{"formula": "Cu-Ir-Pt compound Cu6Ir3Pt", "sg": "P-6m2, No. 187", "case": "under 4 GPa pressure", "xc": "PBEsol", "theoretical band gap [eV]": 0.00}
{"formula": "InBP2", "sg": "P-4m2", "xc": "r2SCAN", "volume [Å³/atom]": 17.8}
{"formula": "ordered Hf0.5Zr0.5CuSi2", "sg": "P4mm, No. 99", "case": "ε_biax = -2% in the (001) plane", "xc": "PBEsol", "density of states within about 0.2 eV of the Fermi level [states/eV per atom]": 0.368}
{"formula": "ordered Sn0.5Ge0.5S", "case": "two-dimensional structure", "xc": "PBEsol", "remark": "doubtful", "electron affinity [eV]": 3.19}